Calculated properties

| crystal | case | functional | remark | result |
|---|---|---|---|---|
| hydroxylated monoclinic ZrO$_2$($\bar{1}$11) with 4.5 bridging OH nm⁻² | reaction Ru(tmm)(CO)3 → RuC7H6O3* (in which its C bonds to the surface's O; Ru(tmm)(CO)3 = tricarbonyl(trimethylenemethane)ruthenium), 1.33 nm² cell | rev-vdW-DF2//r²SCAN+rVV10 | not checked against measurements | reaction energy (from the separated reactants to the adsorbed products, with the surface annealed) -0.32 eV |
| bare Ru(0001) | reaction [C4H9O3P]H* + HfCp(NMe2)3 → [C4H9O3P]Hf(C5H5)(NMe2)2* + HNMe2 (HfCp(NMe2)3 = (cyclopentadienyl)tris(dimethylamido)hafnium) at a full inhibitor layer of butylphosphonic acid (bound by BuPO3H2 → PC4H10O3* + ½ H2; 5.7 per nm²), less one molecule per cell,, 1.57 nm² cell | rev-vdW-DF2//r²SCAN+rVV10 | not checked against measurements; a spectator ligand has slipped on or left its metal; the reference layer relaxed to a lower form; the separated products may be too high | reaction energy (from the separated reactants to the separated products) 1.81 eV |